Computed values

RPBE run on Ti diffusion along the coincidence interface of Ru(0001) with Al-terminated α-Al2O3(0001), 3:1 heterointerface supercell, azimuthal angle 30°, misfit strain of -1.6% and -1.6% accommodated in Al2O3 (remark: the same calculation in r2SCAN missed its lab check; an idealized interface; the cell's two interfaces act on each other across the thin layer) finished: energy of the substitutional Ti above the most stable state of Ti there = 0.00 eV, energy of the pair of substitutional Ti and a vacancy on Ru sites above the most stable state of Ti there = 0.93 eV, energy of the Ti interstitial or interstitialcy above the most stable state of Ti there = 2.62 eV